First-principles data

crystal; case; theory; remark; shortest distance from the molecule's H to the surface's H [Å]; net Bader charge of the adsorbed molecule [e]
AlN(0001), with NH2 on three in four of the top Al atoms and NH3 on the rest, carrying the product of Ru(dmbd)(CO)3 → Ru(dmbd)(CO)2* + CO; H2 adsorbed, simulation cell cross-section 1.00 nm²; r2SCAN+rVV10; "the polar slab has an unscreened field; the precursor's own reaction is doubtful"; 2.48; 0.00
amorphous SiO2 surface with an OH density of 4.1 nm⁻²; trihydrido(trimethylamine)aluminium adsorbed, simulation cell cross-section 1.45 nm²; r2SCAN+rVV10; "one patch of a glass that a learned potential made; the slab has a lower form"; 1.48; 0.13
amorphous InGaZnO4 at 6.9 OH per nm² with surface O-MoOCl3* formed via O-H* + MoOCl4 → O-MoOCl3* + HCl; H2 adsorbed, simulation cell cross-section 1.16 nm²; r2SCAN+rVV10; "one patch of a glass that a learned potential made; the precursor's own reaction is doubtful; the reference surface relaxed to a lower form; the slab has a lower form"; 2.16; 0.01
bare W(110) surface; "H2 adsorbed on a full inhibitor layer of N,N-dimethylaniline (bound by PhNMe2 → C8H10N* + ½ H2; 2.0 per nm²), simulation cell cross-section 1.48 nm²"; r2SCAN+rVV10; -; 2.40; -0.01